DFT results

1. Ca-doped wurtzite ZnO with Ca on 8.33% of cation sites, (0001) film at +3% biaxial strain, one quasi-random Zn44Ca4O48 cell, uniform polarization reversal through the layered hexagonal structure: r2SCAN (remark: the same calculation in r2SCAN+rVV10 missed its lab check; real films switch at far lower fields) forward-switching intrinsic E$_c$, from the steepest gradient of the energy–polarization path 14.0 MV/cm, intrinsic coercive field from the maximum slope of the switching path, backward 14.0 MV/cm
2. polar o-ZrO$_2$ co-doped on the cation sublattice with Mg (6.25%) and Ta (12.5%), stress-free, one quasi-random Zr26Ta4Mg2O64 cell, uniform polarization reversal with the polar and spacer layers swapping roles: r2SCAN+rVV10 (remark: this method missed its lab check; another path to the same state is lower; real films switch at far lower fields) forward-switching intrinsic E$_c$, from the steepest gradient of the energy–polarization path 8.9 MV/cm, intrinsic coercive field from the maximum slope of the switching path, backward 10.1 MV/cm